Calculated properties

When a surface In atom (bonded to 3 O, and to C of the adsorbate; 0.5 Å below the adsorbate-free surface's top heavy atom) beside reacted (3-dimethylaminopropyl)dimethylindium (split into C6H15InN (on O) and CH3 (on In)) on pristine surface of amorphous InGaZnO4 (at a coverage of 0.86/nm²) is calculated with PBEsol ΔSCF on r2SCAN+rVV10 geometries (remark: its lab check passed, but had no case like this; one small patch, and a learned potential made the glass; its calibration, in a metal, may not carry over; other products may be lower), the In 3d5/2 BE (vs. E_vac of the adsorbate-free surface, one-point calibration to experiment) is 449.85 eV.